Computed values

## TiN(111) covered by a complete O layer continuing the N sublattice, with H on one third of the O atoms, aniline adsorbed, cell footprint 0.93 nm²
r2SCAN+rVV10 results
change in the cell's dipole moment on adsorption (positive if its positive end points outward): 0.32 e Å
adsorption-induced work function change: -0.62 eV
zero-point energy correction to the adsorption energy: 0.04 eV
harmonic adsorption entropy at 250 °C and 1 bar: -174 J/(mol K)

## gaseous SnH2F, name: fluorodihydridotin
r2SCAN-D4//ωB97X-D3(BJ) results
remark: not checked against measurements
vertical ionization energy: 9.10 eV
adiabatic ionization energy (AIE): 8.17 eV
electron affinity at the fixed neutral geometry: 1.65 eV
adiabatic electron affinity: 2.28 eV
VDE of the anion: 2.66 eV

## AlAs(110) clean surface, reaction P (adatom) + As (top layer) → P (top layer) + As (adatom) (incorporation of an adatom), cell cross-section 1.36 nm² parallel to the surface
rev-vdW-DF2//r2SCAN+rVV10 results
remark: not checked against measurements
E_inc (negative = favorable): -0.23 eV

## gas-phase dissociation Sn(O)Me2 → SnMe2 + O
CCSD(T)//ωB97X-D3(BJ) results
remark: not checked against measurements
BDE at 0 K: 3.72 eV

## a-HfO2 (6.7 OH/nm²), chlorotrimethylsilane adsorbed, surface cell area 1.19 nm², p = 10 Pa
transition-state theory on optB88-vdW//r2SCAN+rVV10 results
remark: not checked against measurements; one patch of a glass that a learned potential made
lg θeq for molecular adsorption at 250 °C, with no reactions considered: -4.0

## palladium silicide (space group P-62m), V_Pd–N complex, most stable of the nonequivalent Pd vacancy sites, N neighboring 2 Si
r2SCAN results
remark: not checked against measurements
Eb of interstitial N to the vacancy (no ZPE, Eb > 0 for attraction): 0.59 eV
ZPE-corrected binding energy of interstitial nitrogen to the vacancy (positive for attraction): 0.58 eV

## Ti-doped t-HfO2 (P42/nmc, 12.5% Ti on cation sites), in-plane lattice fixed to the polar phase's (001) plane at -2% biaxial strain, most stable orientation of this phase, one Hf28Ti4O64 special quasirandom structure
PBEsol results
remark: not checked against measurements; the tetragonal cell is distorted, and is tetragonal only on average
computed bandgap (counting any defect levels): 3.25 eV

## otherwise clean Si0.5Ge0.5(001)(2×1) of an unrelaxed epilayer lattice-locked to silicon, −2.0% biaxial strain, reaction PH* → P* + H* (decomposition of an adsorbed fragment; the group's H moves to a surface Si atom that is two bonds from its site) bridging the two atoms of one dimer (Si and Si), cell cross-section 2.36 nm² parallel to the surface
RPBE//r2SCAN+rVV10 results
remark: r2SCAN+rVV10 missed its lab check on barriers; one random arrangement of the alloy; the path was followed in a higher electronic state
activation barrier: 1.01 eV
reverse barrier: 0.93 eV

## single N-for-O substitution in an amorphous oxide with cation composition In:Ga:Zn = 1:2:1, O site, originally CN = 3 with r(O–Ga) = 1.82, 1.90 Å and r(O–In) = 2.20 Å
HSE06 results
remark: a learned potential made the glass; not checked against measurements, and a related check on crystals missed; one site in one model
V_O filling energy per ½N2 (charge 0 vacant, -1 occupied, εF at the CBM, negative if energy is released): 0.07 eV
V_O filling energy per ½N2 (charge +2 vacant, -1 occupied, εF at the CBM, negative if energy is released): 0.08 eV

## a-InGaZnO (In:Ga:Zn = 1:3:2), O atom (bonded to 1 In, 1 Ga and 1 Zn; 2.98 Å from the defect) at an O vacancy holding one H (charge -1; as H on metal; the missing O was bonded to 2 In and 1 Ga; nearest metals In at 1.4 Å, In at 1.8 Å, Ga at 2.3 Å, Zn at 3.4 Å and Zn at 3.4 Å)
LAK on r2SCAN geometries results
remark: such values missed their lab check; a learned potential made the glass; metals trap two of the electrons, and in HSE06 such forms are almost never as stable as charge +1
¹⁷O C_Q: -4.32 MHz

## gas-phase reaction ZnH(tBu) → ZnH + tBu
r2SCAN-D4//PBE0-D3(BJ) results
remark: the same calculation in ωB97M-V missed its lab check
bond dissociation enthalpy at 298 K: 221.9 kJ mol⁻¹

## hydroxylated α-cristobalite SiO2(101) (4.9 OH/nm², single silanols), etch step (*O)3SiBr + HCl(g) → (*O)3SiCl + HBr(g) (HCl replacing Br), computational cell spanning 1.63 nm² in the surface plane
HSE06-D3(BJ)//r2SCAN+rVV10 with a ωB97M-V cluster correction results
remark: not checked against measurements
adsorption energy E_ads before reaction (negative = exothermic): -0.46 eV
E(separated products) − E(separated reactants): -0.03 eV
E(adsorbed products) − E(separated reactants): -0.35 eV
desorption energy E_des of the volatile product: 0.32 eV

## Ta(NH)I5(a) + H(a) → Ta(NH)I4(a) + HI(a) on an ε-TaN(10-11) slab terminated by N atoms
r2SCAN+rVV10//rev-vdW-DF2 results
remark: this method puts whole depositions too far uphill; may include the slab's own magnetism; a pose with a barely broken bond is lower
ΔE of reaction with adsorbates at infinite separation: -1.35 eV

## RuAl (space group Pm-3m), antisite disorder, long-range order parameter 0.75, where 1 is ordered and 0 random
r2SCAN on PBEsol geometries results
remark: run without spin, though such a defect may be magnetic
approximate percentage of the projected density of states at EF on Ru atoms: 99 %
approximate percentage of the projected density of states at EF on Al atoms: 1 %

## amorphous In-Ga-Zn oxide (In:Ga:Zn = 2:1:2), Ga atom (bonded to 4 O at 1.81 to 1.89 Å), defect-free, quenched sample 4
r2SCAN with semicore states results
remark: such values missed their lab check; a learned potential made the glass
⁷¹Ga quadrupole coupling constant (C_Q): -8.7 MHz

## wurtzite aluminum nitride, Ni-on-Al substitution (Ni_Al), total spin moment of 2 μB in the +1 charge state and 3 μB in the 0 charge state
r2SCAN results
mass-weighted displacement ΔQ between charge states +1 and 0: 0.82 amu^½ Å
maximum ionic displacement between the +1 and 0 charge states: 0.09 Å

## clean Si0.25Ge0.75(001)-(2×1), reaction SiH4(g) → SiH3* + H* (dissociative adsorption) at the two atoms of one dimer (bare Si and bare Si), cell cross-section 2.51 nm² parallel to the surface
r2SCAN+rVV10 results
remark: this method missed its lab check on barriers; one random arrangement of the alloy
activation energy from the adsorbed state: 0.22 eV
ΔETS with reactants at infinite separation as reference: -0.12 eV
reverse barrier: 2.10 eV
maximum uphill energy along the reaction pathway, from any state to any later one: 0.22 eV

## graphite(0001), one impact of a neutral 30 eV Ar atom, incident along the normal, aimed at a point 0.1 Å from the middle of the widest gap between the top atoms, on a line that passes 1.32 Å from C at the top and 1.36 Å from C at the top, slab at 0 K, at the moment of the greatest force on the projectile
PBEsol on r2SCAN geometries results
remark: not checked against measurements; one trajectory, not a mean
E_pot − E_pot(slab at rest, projectile at ∞): 15.41 eV

## beta-silicon nitride (space group P63/m), N vacancy complexed with a Ti-on-Si substitution (V_N–Ti_Si), charge -3, spin 1, on the N site with 3 Si at a mean 1.74 Å, about Cs symmetry, nucleus: Si with 4 N at 1.67 to 1.77 Å, 2.95 Å from the atom with the most spin, mean of 2 alike
HSE06 results
remark: the ground state is unsure; the isotropic part lacks core polarization
eigenvalue of A(²⁹Si) closest to zero: -7.99 MHz
middle principal silicon-29 HFC value by magnitude: -9.18 MHz
²⁹Si A-tensor eigenvalue of greatest magnitude: -10.0 MHz

## an isolated pair of neutral Cu and Os atoms, lowest electronic state found, relative to the separate atoms
scalar-relativistic PBE0 results
remark: not checked against measurements
energy relative to the separated atoms at R = 0.35 Å: 7744.2 eV
energy relative to the separated atoms at R = 0.4 Å: 5229.9 eV
energy relative to the separated atoms at R = 0.45 Å: 3661.1 eV
energy relative to the separated atoms at R = 0.5 Å: 2629.5 eV
energy relative to the separated atoms at R = 0.6 Å: 1395.4 eV
energy relative to the separated atoms at R = 0.7 Å: 753.8 eV

## isolated neutral He–He atom pair, lowest-lying state found, unrestricted orbitals
scalar-relativistic Hartree-Fock results
remark: unlike r2SCAN's
Nα − Nβ at R = 0.35 Å: 2
Nα − Nβ at R = 0.4 Å: 2

## a-In-Zn-O (cation ratio In:Zn = 1:1), O atom (bonded to 3 In and 1 Zn; 3.19 Å from the defect) at an O vacancy (charge +2; the missing O was bonded to 3 In and 1 Zn; nearest metals Zn at 2.1 Å, In at 2.4 Å, In at 2.6 Å, In at 2.7 Å and Zn at 2.8 Å)
LAK on r2SCAN geometries results
remark: such values missed their lab check; a learned potential made the glass
¹⁷O C_Q: -2.51 MHz

## adsorbate-free Cu (111) facet, surface Cu atom (bonded to 9 Cu, and to C of the adsorbate; level with the adsorbate-free surface's top heavy atom; one of 3 alike) beside reacted COS (split into CO (on Cu) and S (on Cu)), at a coverage of 1.14/nm²
RPBE ΔSCF on r2SCAN+rVV10 geometries results
remark: its lab check passed, but had no case like this; other products may be lower
Cu 2p3/2 XPS peak position on a Fermi-referenced binding-energy scale calibrated with one measured line: 933.04 eV
ΔBE(Cu 2p3/2) vs. the substrate peak: 0.23 eV

## wurtzite AlN with 2.08% Li and 4.17% Hf on the cation sublattice, fully relaxed, single Al45Hf2LiN48 SQS
r2SCAN+rVV10 results
Q_Bader(Al), mean: 2.50 e
Q_Bader(Hf), mean: 2.33 e
Q_Bader(Li), mean: 0.87 e
Q_Bader(N), mean: -2.46 e

## amorphous MoO3 with 4.1 OH per nm² (a model of molybdenum's native oxide), reaction [C6H6N]* + Hf(NMe2)4 → NMe2* + [C6H6N]Hf(NMe2)3 (Hf(NMe2)4 = tetrakis(dimethylamido)hafnium) at a full inhibitor layer of aniline (bound by aniline + OH* → C6H6N* + H2O; 2.7 per nm²), 1.46 nm² cell
optB88-vdW//r2SCAN+rVV10 results
remark: not checked against measurements; one patch of a glass that a learned potential made
ΔE, separated reactants → separated products: 0.40 eV

## niobium (space group Im-3m), diffusion of Nb-site Ge via Nb vacancies, path: the lowest for long-range travel
r2SCAN results
remark: an unconfirmed saddle; the same calculation in PBEsol missed its lab check
lowest principal value of the elastic dipole difference, saddle point minus orientation-averaged ground state (positive = expansive): 0.4 eV
middle principal value of the elastic dipole difference between the transition state and the orientational average of the ground state, positive for expansion: 3.1 eV
largest eigenvalue of ΔPij = Pij(saddle) − ⟨Pij(ground state)⟩ averaged over orientations (positive for lattice expansion): 3.1 eV

## anosovite-type tantalum(V) nitride, Cu-on-Ta substitution (Cu_Ta), site 8f (6 × N, mean bond length 2.09 Å)
HSE06 results
remark: less sure for a partly filled d or f shell; this method missed its lab check
trap level Et − Ev (2+/+): 0.87 eV
trap depth Ec − Et (2+/+): 1.40 eV
trap level Et − Ev (+/3−): 1.36 eV
trap depth Ec − Et (+/3−): 0.91 eV

## gaseous VF5, name: vanadium pentafluoride
ωB97M-V//ωB97X-D3(BJ) results
vanadium 3d content of the orbital containing the added electron in the relaxed negative ion: 70 %
fluorine 2p content of the orbital containing the added electron in the relaxed negative ion: 24 %
excess-electron MO fraction outside the free atoms' occupied AO shells (optimized anion): 7 %
r_rms of the extra electron's orbital in the relaxed anion: 1.1 Å

## gaseous SbMe2(NHMe)⁻, doublet, anion of: dimethyl(methylamido)antimony
ωB97X-D3(BJ) results
remark: the ion is at best metastable
Hirshfeld charge on Sb: -0.04 e
least positive Hirshfeld (stockholder) charge on one coordinated methyl group: -0.31 e
most positive Hirshfeld partial charge among the CH3 ligands: -0.22 e
Hirshfeld charge on the methylamido ligand: -0.43 e
Hirshfeld spin population ρ_spin(Sb): 0.58
lowest Hirshfeld spin population among the CH3 ligands: 0.03

## bare (0001) face of cobalt, bis(dimethylamino)dimethylsilane adsorbed, cell footprint 0.84 nm²
r2SCAN+rVV10 results
remark: crowded by its periodic images
molecular ΔE_ads (negative for binding): -1.42 eV

## gas-phase reaction Hf(MeCp)2Me(OMe) + NH3 → Hf(MeCp)2(NH2)(OMe) + CH4
transition-state theory on PBE0-D3(BJ) results
remark: not checked against measurements; the barrier from the reactants' complex may be much higher
log10(k_obs/s⁻¹) under pseudo-first-order conditions, 100 Pa co-reactant, 200 °C: -8.9
log10(k_obs/s⁻¹) under pseudo-first-order conditions, 100 Pa co-reactant, 300 °C: -6.9
log10(k_obs/s⁻¹) under pseudo-first-order conditions, 100 Pa co-reactant, 400 °C: -5.6

## isolated neutral Na–Os diatomic system, energies in the center-of-mass system, classical scattering by the repulsive branch of the lowest state identified
scalar-relativistic LDA results
remark: not checked against measurements
transport cross-section σtr at E = 100 eV: 3.56 Å²
transport cross-section σtr at E = 300 eV: 2.15 Å²
transport cross-section σtr at E = 1000 eV: 1.11 Å²
transport cross-section σtr at E = 3000 eV: 0.558 Å²